Simulation summary

CaMgO2 (calcium magnesium oxide) (Pmmn, orthorhombic), (001) in-plane biaxial strain of +2.4%, no out-of-plane cell relaxation by rigid-ion Morse (force field) → strain energy per atom 12.20 meV per atom, direction-averaged in-plane stress σ_ip (positive for tension) 6.584 GPa
AgAlTe2 (silver aluminium telluride) (I-42d, tetragonal), under biaxial strain of +0.8% in the (110) plane by GGA-PBEsol → strain energy per atom 0.951 meV per atom, direction-averaged in-plane stress σ_ip (positive for tension) 0.635 GPa
Hf2S2Se4Sn (P3m1, trigonal), +1% uniaxial deformation along [11-20] by rVV10 → strain energy per atom 0.806 meV per atom, uniaxial stress (tension positive) 1.019 GPa
L12 Pt3Sn (Pm-3m), +1% biaxial strain in the (001) plane by PET-OMat-S (machine-learned potential) → strain energy per atom 1.873 meV per atom, direction-averaged in-plane stress σ_ip (positive for tension) 1.756 GPa
scheelite scandium vanadate, under biaxial strain of -1.5% in the (001) plane by SG4 → strain energy per atom 5.428 meV per atom, direction-averaged in-plane stress σ_ip (positive for tension) -5.432 GPa
Al2As2InP (I-4m2, tetragonal), -1% uniaxial deformation along [110] by GGA-PBEsol → strain energy per atom 0.491 meV per atom, uniaxial stress (tension positive) -0.650 GPa
MgAg2GeSe4 (I-4), +1.6% uniaxial strain along [100] by r2SCAN+D3(BJ)-ATM → strain energy per atom 0.520 meV per atom, uniaxial stress (tension positive) 0.418 GPa
AgCsPo (P4/nmm, tetragonal), under biaxial strain of +1% in the (001) plane by r²SCAN → strain energy per atom 0.601 meV per atom, direction-averaged in-plane stress σ_ip (positive for tension) 0.272 GPa
ZnTe (F-43m), +4.5% shear strain between [001] and [110] by PET-MAD-S 1.6+D3(BJ) (machine-learned potential) → strain energy per atom 5.829 meV per atom, shearing stress (τ) 1.490 GPa
α-TeO2 (P41212), -3% biaxial strain in the (110) plane, other dimensions held by r²SCAN → strain energy per atom 12.00 meV per atom, direction-averaged in-plane stress σ_ip (positive for tension) -4.799 GPa
MgSc3O (magnesium scandium oxide) (Pm-3m, cubic), +4.5% shear deformation between [110] and [001] by SevenNet-l3i5 (machine-learned potential) → strain energy per atom 5.064 meV per atom, shearing stress (τ) 2.006 GPa
AlB2GaP4 (Amm2, orthorhombic), under biaxial strain of -3% in the (001) plane by PET-MAD-S 1.6 (machine-learned potential) → strain energy per atom 19.65 meV per atom, direction-averaged in-plane stress σ_ip (positive for tension) -7.000 GPa